DFT results

When monoclinic HfZrTi2Ge4Si4 (No. 5) (-2.4% uniaxial deformation along [100]) is calculated with CHGNet 0.3.0 (machine-learned potential), the E_strained − E_unstrained is 3.971 meV atom⁻¹ and the applied uniaxial stress (σ > 0 for tension) is -3.369 GPa. When 4H-zinc sulfide (-0.75% biaxial strain parallel to (0001)) is calculated with Stillinger-Weber (force field), the E_strained − E_unstrained is 0.795 meV atom⁻¹ and the avg. in-plane stress (+ = tension) is -0.885 GPa. When orthorhombic TiWO5 (No. 31) ([010]–[100] shear strain: +1.5%) is calculated with DFT-r2SCAN, the E_strained − E_unstrained is 0.564 meV atom⁻¹ and the τ is 0.910 GPa. When trigonal Sn2GeSe6 (No. 162) ((0001) in-plane biaxial strain of +2.4%, no out-of-plane cell relaxation) is calculated with r2SCAN+D3(BJ), the E_strained − E_unstrained is 12.69 meV atom⁻¹ and the avg. in-plane stress (+ = tension) is 3.248 GPa. When monoclinic Sn2Si3Ge5 (No. 5) (-3% strain along the [100] axis, no transverse cell relaxation) is calculated with DFT-PBEsol, the E_strained − E_unstrained is 9.250 meV atom⁻¹ and the applied uniaxial stress (σ > 0 for tension) is -4.108 GPa. When rhombohedral Sc2BiAlO6 (No. 146) (-2% uniaxial deformation along [0001]) is calculated with WC, the E_strained − E_unstrained is 2.424 meV atom⁻¹ and the applied uniaxial stress (σ > 0 for tension) is -3.274 GPa. We ran SevenNet-0 (machine-learned potential) on rhombohedral TiFe3O6 (No. 146) (+2% biaxial strain parallel to (0001)) and found that its E_strained − E_unstrained is 6.851 meV atom⁻¹ and its avg. in-plane stress (+ = tension) is 5.209 GPa. When monoclinic SnGeSe4 (No. 10) (+3% biaxial strain parallel to (100)) is calculated with PBE+D3(BJ) (remark: doubtful), the E_strained − E_unstrained is 12.35 meV atom⁻¹. When orthorhombic Mg3ZnO4 (No. 65) (+1.2% biaxial strain parallel to (001)) is calculated with DFT-PBE, the E_strained − E_unstrained is 2.926 meV atom⁻¹ and the avg. in-plane stress (+ = tension) is 3.938 GPa. When indium nitride (-1.5% biaxial strain parallel to (10-10)) is calculated with PET-MAD-S 1.6+D3(BJ) (machine-learned potential), the E_strained − E_unstrained is 4.516 meV atom⁻¹ and the avg. in-plane stress (+ = tension) is -3.228 GPa. We ran Stillinger-Weber (force field) on orthorhombic CdHgSSe (No. 25) (+2.4% biaxial strain parallel to (001)) and found that its E_strained − E_unstrained is 7.946 meV atom⁻¹ and its avg. in-plane stress (+ = tension) is 1.964 GPa. When tetragonal SrCu2O2 (No. 141) (-1% biaxial strain parallel to (110)) is calculated with DFT-PBE, the E_strained − E_unstrained is 1.347 meV atom⁻¹ and the avg. in-plane stress (+ = tension) is -1.343 GPa.